Formula	Case	Method	Remark	+1/0 CTL relative to the Si0.75Ge0.25 VBM [eV]
Si dangling bond (backed by three O) near the interface of nitrided SiO2 on Si0.75Ge0.25(110) strained to Si	6.1 Å into the amorphous SiO2 from interface 1	HSE	one site in one model; this method missed its lab check	0.09